Cu8Sr3BaO16 (space group Pmmm)
functional: r2SCAN
magnetic moment: 0.00 μB per atom